Simulation summary

Formula & Case & Functional & Remark & Binding energy of the reactant on the surface before reaction (negative if bound) [eV] & Reaction energy referenced to the separated reactants [eV] \\
\hline
Si(100)-(2×1), with one H on each dimer atom & etch step (*Si)2(*SiH)Si(OH) + H2O(g) → (*Si)2Si(OH)2 + *SiH2 (H2O breaking the Si-Si dimer bond), 1.18 nm² cell & ωB97M-V//r2SCAN+rVV10 & not checked against measurements & -0.42 & -1.23 \\